| compound | space group | method | remark | formation energy referenced to the Cmcm phases of Y3Ge4 and Y3Sn4 [meV per atom] |
|---|---|---|---|---|
| Sn3Y3Ge | Cmcm | SG4 | doubtful: the cell and its end members may not have kept one structure | 41.94 |